Computed values

1. Cd₃Te₂S [P3m1]: HSE06 with spin-orbit coupling where it matters, averaged at 300 K, over all directions ⟨m_h*⟩ (HSE06) 0.31 m0
2. wurtzite CdTe [P6₃mc]: HSE06 with spin-orbit coupling where it matters, averaged at 300 K, over all directions ⟨m_h*⟩ (HSE06) 0.61 m0 [experiment: CdTe (F-43m): hole mass 0.63 m_e]
3. BaCdSbF [P4/nmm]: HSE06 with spin-orbit coupling where it matters, averaged at 300 K, over all directions ⟨m_h*⟩ (HSE06) 0.41 m0